Calculated properties

Ba2Sb2O7 (space group Imma) | DD-RSH-CAM | calculated band-gap energy 4.4 eV
Ru3AgNi2 (space group P3m1) | PBEsol+DMFT | calculated band-gap energy 0.0 eV
LaPdSiN (space group P4/nmm) | HSE | calculated band-gap energy 0.0 eV
Au2ZrP2 (space group P-3m1) | HSE12s+SOC | calculated band-gap energy 0.0 eV
CsGaSe2 (space group C2/c) | GW (G0W0@HSE06) | calculated band-gap energy 4.4 eV
ScBr2Cl (space group P1) | r2SCAN+D3(BJ) | calculated band-gap energy 3.4 eV
SC16 GaAs (space group Pa-3), +1.5% biaxial strain in the (111) plane | LAK | calculated band-gap energy 0.0 eV; vs expt.: unstrained GaAs (sphalerite, F-43m): band gap = 1.43 eV (at Γ)
Ge3Si2C (space group P3m1) | HISS | calculated band-gap energy 0.0 eV
YZr2Ni2 (space group I4/mmm) | r²SCAN | calculated band-gap energy 0.0 eV
TiCu3 (space group Fm-3m) | HSE12s | calculated band-gap energy 0.0 eV
SrAl2C2 (space group P-3m1) | r2SCAN+D3(BJ) | calculated band-gap energy 0.7 eV
BiInSb2S6 (space group Cm), at 8 GPa | RS-DDH+SOC | calculated band-gap energy 0.6 eV